vdW-DF2 gives NbMoSe4 [Pmmn] (remark: doubtful: it includes the strain energy of another functional's geometry) an energy of formation of -0.49 eV/atom.
DFT (PBE) predicts that ordered WSi1.5Ge0.5 [Amm2] (remark: doubtful: it includes the strain energy of another functional's geometry) has an energy of formation of -0.20 eV/atom.
PET-OMat-S+D3(BJ) (machine-learned potential) gives CdSnS2 [R3m] an energy of formation of -0.39 eV/atom.
PET-OMat-S (machine-learned potential) predicts that Co3NiSi8 [Pm-3m] has an energy of formation of -0.45 eV/atom.
DFT (PBEsol) gives a nanosheet of BiSbI6 an energy of formation of -0.61 eV/atom.
WC gives CsAgF3 [I4/mcm] (remark: doubtful: it includes the strain energy of another functional's geometry) an energy of formation of -1.98 eV/atom.
DFT (PBE) gives CdI2-type platinum diselenide (remark: doubtful: it includes the strain energy of another functional's geometry) an energy of formation of -0.36 eV/atom.
PBE+D3(BJ) predicts that BiSbTe3 [P21/m] has an energy of formation of -0.17 eV/atom.
r2SCAN+rVV10 gives SnSi2 [P3m1] an energy of formation of 0.16 eV/atom.
DFT (PBE) predicts that Sr2ZrTiO6 [Fm-3m] has an energy of formation of -3.21 eV/atom.
DFT (PBEsol) predicts that ScCu2GaO4 [P-3m1] has an energy of formation of -1.87 eV/atom.
rSCAN gives KZnBi [P4/nmm] (remark: doubtful: it includes the strain energy of another functional's geometry) an energy of formation of -0.33 eV/atom.
DFT (PBEsol) predicts that In2AlGaS2Te2 [C2] has an energy of formation of -0.28 eV/atom.
MACE-MPA-0 (machine-learned potential) gives ZrNb2CN2 [Immm] an energy of formation of -1.06 eV/atom.
DFT (PBEsol) gives ordered Al0.75Ga0.25P [P63mc] (remark: doubtful: it includes the strain energy of another functional's geometry) an energy of formation of -0.52 eV/atom.
PET-OMat-S+D3(BJ) (machine-learned potential) gives a nanosheet of W2MoS5Se [Cm] (number of layers: 1) an energy of formation of -0.81 eV/atom.
r2SCAN meta-GGA gives Mg2Cd2SeTe3 [C2] an energy of formation of -0.88 eV/atom.
MACE-MPA-0+D3(BJ) (machine-learned potential) predicts that AlGa3SbAs3 [R3m] has an energy of formation of -0.27 eV/atom.
DFT (PBEsol) predicts that ordered CdTe0.25Se0.75 [P63mc] has an energy of formation of -0.50 eV/atom.
r2SCAN meta-GGA gives In2GaAl3Sb6 [Cm] an energy of formation of -0.24 eV/atom.
MACE-MPA-0+D3(BJ) (machine-learned potential) gives ordered Hf0.8Zr0.2Se2 [C2/m] an energy of formation of -1.37 eV/atom.
PBE+D3 gives Sb2SeSI2 [Pmc21] an energy of formation of -0.47 eV/atom.
optB88-vdW predicts that a nanosheet of ZnSiS3 [R3m] (number of layers: 1) has an energy of formation of -0.56 eV/atom.
PW91 gives a nanosheet of PdNb2S6 (remark: doubtful: it includes the strain energy of another functional's geometry) an energy of formation of -0.82 eV/atom.
DFT-LDA gives YScAlN3 [C2/m] (remark: doubtful: it includes the strain energy of another functional's geometry) an energy of formation of -1.82 eV/atom.
PET-MAD-S 1.6 (machine-learned potential) predicts that Sr2PbAl3Ge3H3 [R3] has an energy of formation of -0.34 eV/atom.
DFT (PBEsol) predicts that Bi2GaSbTe6 [Cm] has an energy of formation of 0.00 eV/atom.
SevenNet-l3i5+D3(BJ) (machine-learned potential) predicts that Zn2Ga3AlO8 [R-3m] has an energy of formation of -2.05 eV/atom.
DFT (PBEsol) gives ordered ZnS0.8Se0.2 [Cm] an energy of formation of -0.78 eV/atom.
PET-OMat-S (machine-learned potential) gives a nanosheet of ordered Hf0.5Ti0.5Te5 [Amm2] (number of layers: 1) (remark: doubtful: it includes the strain energy of another functional's geometry) an energy of formation of -0.41 eV/atom.
DFT (PBE) predicts that rutile tungsten dioxide [P42/mnm] (remark: doubtful: it includes the strain energy of another functional's geometry) has an energy of formation of -1.90 eV/atom. Experimentally, WO2 (P21/c) has a formation enthalpy of -138.8 kcal/mol.
r2SCAN meta-GGA predicts that Hf5ZrCN5 [Cm] has an energy of formation of -1.89 eV/atom.